Calculated properties

Compound; Case; Method; Remark; Reactive adsorption energy relative to the gas-phase molecule (negative = exothermic) [eV]
HBr adsorption complex on clean Al(111); coverage 0.91 per nm², reacted: split into Br (on Al) and H (on Al), 1 Br-H bond opened; r²SCAN+rVV10; "this method missed its lab check; other products may be lower"; -1.21